LiAgF4 (C2/m) by r2SCAN => reaction energy for F2 evolution 2.03 eV per molecule, weight fraction released as F2 in the first step 10 %
PbScF7 (P-1) by r2SCAN (remark: the crystal is unstable) => reaction energy for F2 evolution 1.86 eV per molecule
PdYF7 (P2_1) by r2SCAN => reaction energy for F2 evolution 2.49 eV per molecule, weight fraction released as F2 in the first step 5.8 %